Simulation summary

With r2SCAN, we obtain for EuRhGe3 in I4mm a field gradient Vzz (Eu) of 2.23 ×10²¹ V/m², a field gradient's asymmetry (Eu) of 0.03, a quadrupole coupling size (Eu) of 48.6 MHz, a highest NQR line (Eu) of 14.6 MHz, a field gradient Vzz (Rh) of -1.83 ×10²¹ V/m² and a field gradient's asymmetry (Rh) of 0.03.

With r2SCAN+rVV10, we obtain for Mg2CdZn2Te5 in I-4m2 a field gradient Vzz (Zn) of 0.92 ×10²¹ V/m², a field gradient's asymmetry (Zn) of 0.24, a quadrupole coupling size (Zn) of 2.71 MHz and a highest NQR line (Zn) of 0.805 MHz.

With r2SCAN, we obtain for PbRuF6 in P-1, triclinic a field gradient Vzz (Pb) of -11.0 ×10²¹ V/m², a field gradient's asymmetry (Pb) of 0.42, a field gradient Vzz (Ru) of 22.3 ×10²¹ V/m², a field gradient's asymmetry (Ru) of 0.26, a quadrupole coupling size (Ru) of 248 MHz and a highest NQR line (Ru) of 73.4 MHz.

Calculations on SrRh2Si2 in I4/mmm, tetragonal with r2SCAN yield a field gradient Vzz (Sr) of -5.11 ×10²¹ V/m², a field gradient's asymmetry (Sr) of 0.00, a quadrupole coupling size (Sr) of 37.7 MHz, a highest NQR line (Sr) of 6.28 MHz, a field gradient Vzz (Rh) of -0.72 ×10²¹ V/m² and a field gradient's asymmetry (Rh) of 0.00.

Calculations on HfIn2 in Pnma, orthorhombic with r2SCAN yield a field gradient Vzz (Hf) of 6.93 ×10²¹ V/m², a field gradient's asymmetry (Hf) of 0.85, a quadrupole coupling size (Hf) of 565 MHz and a highest NQR line (Hf) of 112 MHz.

Calculations on Sr2CaLaIr in P4/mmm, tetragonal with r2SCAN yield a field gradient Vzz (Sr) of -8.68 ×10²¹ V/m², a field gradient's asymmetry (Sr) of 0.07, a quadrupole coupling size (Sr) of 64.0 MHz, a highest NQR line (Sr) of 10.7 MHz, a field gradient Vzz (Ca) of 0.65 ×10²¹ V/m² and a field gradient's asymmetry (Ca) of 0.00.

With r2SCAN, we obtain for Y2ZnAl2 in Immm, orthorhombic a field gradient Vzz (Y) of 1.49 ×10²¹ V/m², a field gradient's asymmetry (Y) of 0.98, a field gradient Vzz (Zn) of 1.67 ×10²¹ V/m², a field gradient's asymmetry (Zn) of 0.97, a quadrupole coupling size (Zn) of 4.92 MHz and a highest NQR line (Zn) of 1.31 MHz.

Calculations on Sr2CdUO6 in P2_1/c, monoclinic with r2SCAN yield a field gradient Vzz (Sr) of -5.00 ×10²¹ V/m², a field gradient's asymmetry (Sr) of 0.35, a quadrupole coupling size (Sr) of 36.8 MHz, a highest NQR line (Sr) of 6.08 MHz, a field gradient Vzz (Cd) of -1.67 ×10²¹ V/m² and a field gradient's asymmetry (Cd) of 0.63.

Calculations on C10H8Cl2CuN2 in C2/c with r2SCAN+rVV10 yield a field gradient Vzz (N) of -5.67 ×10²¹ V/m², a field gradient's asymmetry (N) of 0.06, a quadrupole coupling size (N) of 2.80 MHz, a highest NQR line (N) of 2.15 MHz, a field gradient Vzz (Cu) of -9.42 ×10²¹ V/m² and a field gradient's asymmetry (Cu) of 0.01.

Calculations on Ti6VIn in R-3m with r2SCAN yield a field gradient Vzz (V) of 1.18 ×10²¹ V/m², a field gradient's asymmetry (V) of 0.00, a quadrupole coupling size (V) of 1.49 MHz, a highest NQR line (V) of 0.319 MHz, a field gradient Vzz (In) of 0.44 ×10²¹ V/m² and a field gradient's asymmetry (In) of 0.00.

Calculations on Y2Ni2Pt5Cu in P4/mbm, tetragonal with r2SCAN yield a field gradient Vzz (Cu) of -2.83 ×10²¹ V/m², a field gradient's asymmetry (Cu) of 0.00, a quadrupole coupling size (Cu) of 15.1 MHz and a highest NQR line (Cu) of 7.54 MHz.

Calculations on Sc3Ni7Al2 in R-3m with r2SCAN yield a field gradient Vzz (Al) of -2.35 ×10²¹ V/m², a field gradient's asymmetry (Al) of 0.00, a quadrupole coupling size (Al) of 8.32 MHz and a highest NQR line (Al) of 2.50 MHz.

With r2SCAN, we obtain for NaHg5 in Cmmm a field gradient Vzz (Na) of -0.22 ×10²¹ V/m², a field gradient's asymmetry (Na) of 0.55, a quadrupole coupling size (Na) of 0.555 MHz and a highest NQR line (Na) of 0.291 MHz.

Calculations on K2Ba2USe6 in C2/m with r2SCAN+rVV10 yield a field gradient Vzz (K) of -0.76 ×10²¹ V/m², a field gradient's asymmetry (K) of 0.73, a quadrupole coupling size (K) of 1.11 MHz, a highest NQR line (K) of 0.603 MHz, a field gradient Vzz (Ba) of 6.08 ×10²¹ V/m² and a field gradient's asymmetry (Ba) of 0.34.

Calculations on tetragonal YOCl in P4/nmm with r2SCAN yield a field gradient Vzz (Y) of 6.39 ×10²¹ V/m², a field gradient's asymmetry (Y) of 0.00, a field gradient Vzz (O) of 0.35 ×10²¹ V/m², a field gradient's asymmetry (O) of 0.00, a quadrupole coupling size (O) of 0.215 MHz and a highest NQR line (O) of 0.065 MHz.

Calculations on FrAuPo in Pmma, orthorhombic with r2SCAN+rVV10 yield a field gradient Vzz (Fr) of 14.7 ×10²¹ V/m², a field gradient's asymmetry (Fr) of 0.88, a field gradient Vzz (Po) of -79.5 ×10²¹ V/m² and a field gradient's asymmetry (Po) of 0.68.

Calculations on Fe2CoRh8 in C2/m, monoclinic with r2SCAN yield a field gradient Vzz (Fe) of -0.42 ×10²¹ V/m², a field gradient's asymmetry (Fe) of 0.14, a field gradient Vzz (Co) of 3.20 ×10²¹ V/m², a field gradient's asymmetry (Co) of 0.45, a quadrupole coupling size (Co) of 32.5 MHz and a highest NQR line (Co) of 6.81 MHz.

Calculations on Sc3Au2Al3 in P-62m with r2SCAN yield a field gradient Vzz (Sc) of 2.52 ×10²¹ V/m², a field gradient's asymmetry (Sc) of 0.75, a quadrupole coupling size (Sc) of 13.4 MHz, a highest NQR line (Sc) of 2.70 MHz, a field gradient Vzz (Al) of -1.94 ×10²¹ V/m² and a field gradient's asymmetry (Al) of 0.48.

With r2SCAN, we obtain for Na3MnCr2Se6 in C2/m, monoclinic a field gradient Vzz (Mn) of -2.23 ×10²¹ V/m², a field gradient's asymmetry (Mn) of 0.36, a quadrupole coupling size (Mn) of 17.8 MHz, a highest NQR line (Mn) of 5.20 MHz, a field gradient Vzz (Cr) of 0.88 ×10²¹ V/m² and a field gradient's asymmetry (Cr) of 0.59.

Calculations on CsCuZnS2 in Cmme, orthorhombic with r2SCAN+rVV10 yield a field gradient Vzz (S) of 2.01 ×10²¹ V/m², a field gradient's asymmetry (S) of 0.61, a quadrupole coupling size (S) of 3.37 MHz and a highest NQR line (S) of 1.79 MHz.

Calculations on Hf6PdTe2 in P-62m, hexagonal with r2SCAN yield a field gradient Vzz (Pd) of 4.82 ×10²¹ V/m², a field gradient's asymmetry (Pd) of 0.00, a quadrupole coupling size (Pd) of 76.8 MHz, a highest NQR line (Pd) of 23.1 MHz, a field gradient Vzz (Te) of -5.22 ×10²¹ V/m² and a field gradient's asymmetry (Te) of 0.00.

Calculations on LiMn3Cl8 in C2/m, monoclinic with r2SCAN+U+rVV10 yield a field gradient Vzz (Li) of -0.03 ×10²¹ V/m².

With r2SCAN, we obtain for ZrB (zirconium monoboride) in Pnma, orthorhombic a field gradient Vzz (Zr) of 7.29 ×10²¹ V/m², a field gradient's asymmetry (Zr) of 0.40, a quadrupole coupling size (Zr) of 31.0 MHz, a highest NQR line (Zr) of 9.04 MHz, a field gradient Vzz (B) of -0.33 ×10²¹ V/m² and a field gradient's asymmetry (B) of 0.36.

With r2SCAN, we obtain for Y3Ru3InGa8 in Pm-3m a field gradient Vzz (Y) of 8.31 ×10²¹ V/m², a field gradient's asymmetry (Y) of 0.00, a field gradient Vzz (Ru) of 3.01 ×10²¹ V/m², a field gradient's asymmetry (Ru) of 0.00, a quadrupole coupling size (Ru) of 33.4 MHz and a highest NQR line (Ru) of 10.0 MHz.